Simulation summary

Within DFT-r2SCAN, Y2CuS(101) in Cmcm, orthorhombic is found to have a work function φ of 3.0 eV.